Calculated properties

Y2ScCu (Pnma) was studied in r2SCAN meta-GGA, where its mean Bader effective charge QB of Cu equals -2.72 e.
Sr5Bi2 (C2/c) was studied in r2SCAN+rVV10, where its magnetization M equals 0.28 μB/atom.
C20H18N2O2S2 (P-1) was studied in r2SCAN+rVV10, where its abs(CQ) for N equals 3.29 MHz, its highest-frequency N NQR line equals 2.82 MHz, its electric field gradient Vzz at S equals -22.7 ×10²¹ V/m², its η of the EFG at S equals 0.79, its abs(CQ) for S equals 38.1 MHz and its highest-frequency S NQR line equals 21.0 MHz.
HfMnIn5 (P4/mmm) was studied in r2SCAN meta-GGA, where its bulk elastic modulus equals 66 GPa.
Within r2SCAN+rVV10, BaSrBiF2 (I4mm) is found to have an ε1 at 633 nm of 0.62 and a dielectric loss factor ε″ at 633 nm wavelength of 0.39.
LiTlAl2Br8 (P-3) was studied in r2SCAN shifted to the HSE06 gap with spin–orbit coupling, where its threshold energy for direct absorption of 1 per micrometer equals 4.89 eV, its calculated blueshift of the absorption onset from the bandgap equals 0.08 eV, its threshold energy for direct absorption of 10 per micrometer equals 4.90 eV, its absorption coefficient at 589 nm from direct transitions equals 0.00 per μm and its theoretical maximum power conversion efficiency of a 0.5 μm thick solar cell from direct absorption equals 0.0 %.
La4SBr5 (C2/m) was studied in r2SCAN+rVV10, where its ε1 at 633 nm equals -1.1 and its dielectric loss factor ε″ at 633 nm wavelength equals 5.8.
ZrFe4Rh (F-43m) was studied in r2SCAN meta-GGA, where its reflectance at 450 nm equals 53 %, its reflectance at 550 nm equals 60 %, its reflectance at 633 nm equals 64 % and its reflectance at 650 nm equals 64 %.
MnRhAs6 (C2/m) was studied in r2SCAN meta-GGA, where its partial DOS of Mn 3d states at EF per eV and Mn atom equals 0.90, its partial DOS of Rh 4d states at EF per eV and Rh atom equals 0.22, its partial DOS of As 4s states at EF per eV and As atom equals 0.035 and its partial DOS of As 4p states at EF per eV and As atom equals 0.16.
CsRbHBr3 (Cmcm) was studied in r2SCAN with spin–orbit coupling, where its magnitude of the valence-band spin splitting equals 0.00 meV, its valence-band spin-splitting constant equals 0.00 eV Å, its magnitude of the conduction-band spin splitting equals 0.00 meV and its coefficient α of the linear-in-k spin splitting in the conduction band equals 0.00 eV Å.
Within r2SCAN meta-GGA, Sr2AgAu4Zn3 (P-4m2) is found to have a partial DOS of Sr 4d states at EF per eV and Sr atom of 0.53, a partial DOS of Ag 4d states at EF per eV and Ag atom of 0.041, a partial DOS of Au 5d states at EF per eV and Au atom of 0.065 and a partial DOS of Zn 3d states at EF per eV and Zn atom of 0.006.
RbPbInCl4 (I4mm) was studied in r2SCAN+rVV10, where its E_f equals -1.48 eV/atom.